Computed values

Calculations on Cd1 Hf1 N2 (P3m1, no. 156) with DFT (PBEsol) yield an atomic volume of 13 Å³/atom.